crystal, space group, system, theory, remark, result
C10H18N2O7Zn, P-1, -, r2SCAN+rVV10, -, mean Bader basin volume (N) 12.7 Å³; mean Bader basin volume (H) 4.1 Å³; mean Bader basin volume (Zn) 10.6 Å³; mean Bader basin volume (C) 9.0 Å³; mean Bader basin volume (O) 17.7 Å³
Na2TiGeS5, Cmc2_1, -, r²SCAN, -, electron effective mass 2.30 electron masses
Y3Ru, Cmcm, -, r²SCAN, "metallic, and in good metals electrons carry most of the heat", bulk over shear modulus 2.22; longitudinal sound speed 3.90 km/s; transverse sound speed 2.07 km/s; mean sound speed 2.31 km/s; Debye temperature 230 K; minimum lattice thermal conductivity 0.50 W/(m K)
SrPt2Al, R-3m, -, r²SCAN, -, reflectance (450 nm) 47 %; reflectance (550 nm) 59 %; reflectance (633 nm) 63 %; reflectance (650 nm) 64 %
(NH4)2Mn(SO4)F3, P21/c, -, r2SCAN+U+rVV10, -, mean Bader basin volume (N) 15.9 Å³; mean Bader basin volume (H) 2.6 Å³; mean Bader basin volume (Mn) 7.6 Å³; mean Bader basin volume (S) 3.5 Å³; mean Bader basin volume (O) 16.4 Å³; mean Bader basin volume (F) 15.4 Å³
TlCuFeBr5, C2/c, -, r2SCAN+U+rVV10, -, "band centre from the valence band top (filled shells, Fe 3d) -4.29 eV; electrons per atom (filled shells, Br 4p) 5.5; band centre from the valence band top (filled shells, Br 4p) -2.32 eV"
CsCuPaS4, P2_1/m, -, r2SCAN+rVV10, -, states at Fermi level with spin-orbit coupling 0.12 per eV per atom
KHgBr2Cl, P21/m, -, r2SCAN+rVV10, -, energy above hull 17 meV/atom; cohesive energy 2.41 eV/atom; density 4.59 g/cm³; formation energy with spin-orbit coupling -1.223 eV/atom
In3PO4, P63, -, GW (G0W0@r2SCAN), -, calculated band gap 1.88 eV
Rb2NaCo(CN)6, P2_1/c, -, r²SCAN, -, formation energy -0.23 eV per atom
BaCaHfSnO6, F-43m, 119Sn Mössbauer spectrum, r²SCAN, -, isomer shift against CaSnO3 or SnO2 (Sn) -0.02 mm/s; quadrupole splitting (Sn) 0.00 mm/s
CsCuZrTeSe2, Cmcm, -, r2SCAN+rVV10, -, volume 29.0 Å³ per atom
ZrRuAu2, P4/mmm, -, r²SCAN, -, calculated band gap with spin-orbit coupling 0.00 eV
Ir3Zn5, Cmmm, 193Ir Mössbauer spectrum, r²SCAN, -, mean isomer shift against Ir metal -0.97 mm/s
Sr2RhIr3Ga4, P-4m2, -, r²SCAN, -, states at the Fermi level 0.35 per eV per atom
Zr5Ir6In, Immm, Mössbauer hyperfine parameters of 193Ir, r²SCAN, -, mean isomer shift against Ir metal 0.86 mm/s
V3Cr2Au, P4/mmm, -, r²SCAN, -, volume 13.9 Å³ per atom
Cu4Al, I4/m, -, r²SCAN, -, calculated band gap 0.00 eV
LuMoO4, C2/c, -, r2SCAN+U, -, shear modulus 79.7 GPa; Young's modulus 208 GPa; Poisson ratio 0.30; density 7.90 g/cm³; hydrostatic bulk modulus 173 GPa; universal anisotropy index 0.21
C14H20N4S, P2_1, -, r2SCAN+rVV10, -, field gradient Vzz (S) 20.9 ×10²¹ V/m²; field gradient's asymmetry (S) 0.52; quadrupole coupling size (S) 35.1 MHz; highest NQR line (S) 18.3 MHz
NaBeCl3, P-1, -, r2SCAN+rVV10, -, "electrons per atom (filled shells, Cl 3p) 5.5; band centre from the valence band top (filled shells, Cl 3p) -1.32 eV"
MgCoZn11, C2/m, -, r²SCAN, -, log moment slope with log volume 8.18; hydrostatic bulk modulus 90.1 GPa
MgI2, R-3m, -, r2SCAN shifted to the HSE06 gap + spin-orbit coupling, -, refractive index at 589 nm (across c) 2.12; refractive index at 589 nm (along c) 2.08
CsS3, P-1, -, r2SCAN+rVV10, -, mean Bader basin volume (Cs) 37.2 Å³; mean Bader basin volume (S) 28.9 Å³
TiCu5, Cmmm, -, r²SCAN, -, plasma frequency 3.99 eV; rms Fermi velocity 3.22 ×10⁵ m/s; resistivity times mean free path 11.1 ×10⁻¹⁶ Ω m²; lowest plasma frequency 2.91 eV; highest plasma frequency 4.93 eV; resistivity times mean free path along best axis 7.38 ×10⁻¹⁶ Ω m²
Ba2AgZn2, C2/m, -, r²SCAN, -, elastic constant (C11) 35.3 GPa; elastic constant (C12) 21.3 GPa; elastic constant (C13) 16.7 GPa; elastic constant (C22) 33.9 GPa; elastic constant (C23) 26.2 GPa; elastic constant (C33) 38.4 GPa
Mg3Ni6Si2, Im-3m, -, r²SCAN, -, quadrupole coupling size (Ni) 13.4 MHz; highest NQR line (Ni) 6.73 MHz; field gradient Vzz (Si) 6.66 ×10²¹ V/m²; field gradient's asymmetry (Si) 0.00
C16H12ClFO2S, P-1, -, r2SCAN+rVV10, -, mean Bader basin volume (C) 10.0 Å³; mean Bader basin volume (H) 6.4 Å³; mean Bader basin volume (O) 15.8 Å³; mean Bader basin volume (S) 15.5 Å³; mean Bader basin volume (Cl) 29.5 Å³; mean Bader basin volume (F) 16.7 Å³
Ba2Zn3Ga4Sn, P-4m2, -, r²SCAN, -, plasma frequency 4.46 eV; rms Fermi velocity 6.59 ×10⁵ m/s; resistivity times mean free path 17.6 ×10⁻¹⁶ Ω m²; lowest plasma frequency 2.80 eV; highest plasma frequency 5.09 eV; resistivity times mean free path along best axis 13.9 ×10⁻¹⁶ Ω m²
SrCu2S2, Pnma, -, r²SCAN, -, bulk over shear modulus 2.17; longitudinal sound speed 4.99 km/s; transverse sound speed 2.67 km/s; mean sound speed 2.98 km/s; Debye temperature 338 K; minimum lattice thermal conductivity 0.84 W/(m K)
C8H9N3O, P-1, -, r2SCAN+rVV10, -, nearest neighbours (C–H) 1.08 Å; nearest neighbours (C–N) 1.16 Å; nearest neighbours (C–O) 1.23 Å; nearest neighbours (C–C) 1.35 Å
rhabdophane-type SmPO4, P6_422, -, r²SCAN, -, distance to the next valence band 0.16 eV